Simulation summary

cubic AgMn<sub>2</sub>Te<sub>4</sub> (Fd-3m, cubic); r2SCAN + spin-orbit coupling; spin magnetization μ₀M: 0.43 T
monoclinic NbOICl<sub>2</sub> (C2, monoclinic); r2SCAN+rVV10; principal EFG component V<sub>zz</sub> at the Nb site: -21.8 ×10²¹ V/m²; niobium electric field gradient (EFG) asymmetry parameter: 0.21; Nb quadrupolar coupling constant C<sub>Q</sub> (absolute value): 169 MHz; highest nuclear quadrupole resonance frequency of niobium: 28.0 MHz; principal EFG component V<sub>zz</sub> at the O site: -1.69 ×10²¹ V/m²; oxygen electric field gradient (EFG) asymmetry parameter: 0.59
orthorhombic NaCuCd<sub>2</sub>F<sub>8</sub> (Cmmm, orthorhombic); r2SCAN shifted to the HSE06 gap; refractive index extrapolated to infinite wavelength: 1.62; optical dielectric constant: 2.64; refractive index n (λ = 589 nm): 1.68; birefringence Δn at long wavelengths: 0.022; Δn(589 nm): 0.035; V-number: 12
monoclinic Ni<sub>5</sub>Si (Cm, monoclinic); DFT (r2SCAN); maximum ρλ over the transport axes: 11.4 ×10⁻¹⁶ Ω m²; spin polarization of the current: 43 %
triclinic C<sub>16</sub>H<sub>12</sub>BrN<sub>3</sub>S (P-1, triclinic); r2SCAN+rVV10; Br quadrupolar coupling constant C<sub>Q</sub> (absolute value): 552 MHz; highest nuclear quadrupole resonance frequency of bromine: 277 MHz
monoclinic K<sub>2</sub>NaYCl<sub>6</sub> (P2<sub>1</sub>/c, monoclinic); r2SCAN+rVV10; energy offset between the first and second valence bands: 0.00 eV
SrAuZn2Sn (I4mm); DFT (r2SCAN); real part of the relative permittivity at 633 nm: 1.3; Im(ε) at 633 nm: 23
hexagonal Hf<sub>2</sub>CBi (P6<sub>3</sub>/mmc, hexagonal); DFT (r2SCAN); free-carrier plasma energy without interband screening: 5.71 eV; minimum unscreened plasma energy over polarizations: 3.52 eV; first (lowest) plasmon energy: 18.63 eV; negative of the ratio of the real to the imaginary part of the permittivity at 633 nm: 0.22; solar absorptance α<sub>s</sub> (opaque): 40 %; daylight transmittance of a 10 nm film: 30 %